First-principles data

211 MAX phase V<sub>2</sub>AlC, biaxial ε<sub>∥</sub> = -2.4%, (11-20) plane | vdW-DF2 | volume: 12.1 Å³ per atom
2H-SrNiO<sub>3</sub> | r²SCAN | volume: 11.9 Å³ per atom